Calculated properties

| formula | system | method | remark | ΔE$_{TS}$ relative to the clean surface (gas-phase reference for both) [eV] |
|---|---|---|---|---|
| CHCCHC* → CCHC* + CH* on Ir(111) precovered with 5.8 O atoms/nm² | supercell area of 1.03 nm² | RPBE//rev-vdW-DF2 | the barrier may be too high, as the path starts above the reactants' lowest state; the layer rearranges into a higher form than its reference, and a lower one may exist; the clean surface's value is doubtful | 1.53 |
| the reaction HCOOH* → CHOH* + O* on Rh(211) precovered with 1.7 acac per nm² | 1.78 nm² cell, acac: acetylacetonate | RPBE//rev-vdW-DF2 | the clean surface's cell may differ in width | 0.13 |
| CH$_{3}$OH* + F* → CH$_{3}$O* + HF* on Ru(0001) (11.8 F/nm² precoverage) | supercell area of 1.02 nm² | rev-vdW-DF2 | this method missed its lab check on clean surfaces' barriers; only an estimate, as no saddle converged; it binds differently on the clean surface | 1.04 |
| reaction Mo((CH3)3CN)2Cl2* → Mo((CH3)3CN)2Cl* + Cl* on Mo(110) precovered with 5.7 CH3 per nm² | supercell area of 1.75 nm² | rev-vdW-DF2 | this method missed its lab check on clean surfaces' barriers; the saddle has no imaginary mode on a rigid slab; the clean surface's value is doubtful | 3.17 |